Simulation summary

crystal, system, theory, remark, result
gaseous CoCl2(NH2), name: amidodichlorocobalt, ωB97X-D3(BJ), -, zero-point vibrational energy (ZPVE) 0.727 eV; lowest harmonic vibrational wavenumber 81 cm⁻¹; highest ν_harm 3649 cm⁻¹
gaseous Te(SiH3)⁻, "singlet, anion of: (silyl)tellurium", ωB97X-D3(BJ), -, zero-point vibrational energy (ZPVE) 0.670 eV; lowest harmonic vibrational wavenumber 391 cm⁻¹; highest ν_harm 2134 cm⁻¹
gaseous TiCl2(NMe2)⁺, "singlet, cation of: dichloro(dimethylamido)titanium", ωB97X-D3(BJ), -, zero-point vibrational energy (ZPVE) 2.335 eV
gaseous As(SiH3)3, name: tris(silyl)arsine, ωB97X-D3(BJ), -, zero-point vibrational energy (ZPVE) 2.118 eV
gaseous FeOBr2⁻, "sextet, anion of: dibromooxoiron", ωB97X-D3(BJ), -, zero-point vibrational energy (ZPVE) 0.107 eV
gaseous BH2(tBu)⁺, "doublet, rearranged, cation of: (tert-butyl)borane", ωB97X-D3(BJ), -, zero-point vibrational energy (ZPVE) 3.826 eV
gaseous In(O2CH), name: (formato)indium, ωB97X-D3(BJ), -, zero-point vibrational energy (ZPVE) 0.620 eV; lowest harmonic vibrational wavenumber 172 cm⁻¹; highest ν_harm 3031 cm⁻¹
gaseous Ta(CH2Ph)Cl4⁺, "doublet, cation of: (benzyl)tetrachlorotantalum", ωB97X-D3(BJ), -, zero-point vibrational energy (ZPVE) 3.402 eV
gaseous WCp(CO)⁻, "singlet, anion of: carbonyl(cyclopentadienyl)tungsten", ωB97X-D3(BJ), a ground state's spin is unsure; the ion may have a lower form, zero-point vibrational energy (ZPVE) 2.483 eV
gaseous Nb(OEt)⁻, "quartet, anion of: ethoxoniobium", ωB97X-D3(BJ), -, zero-point vibrational energy (ZPVE) 1.882 eV
gaseous ZrOI, name: iodooxozirconium, ωB97X-D3(BJ), -, zero-point vibrational energy (ZPVE) 0.086 eV
gaseous InCl2(NSi2H6)⁻, "doublet, anion of: dichloro(disilylamido)indium", ωB97X-D3(BJ), -, zero-point vibrational energy (ZPVE) 1.594 eV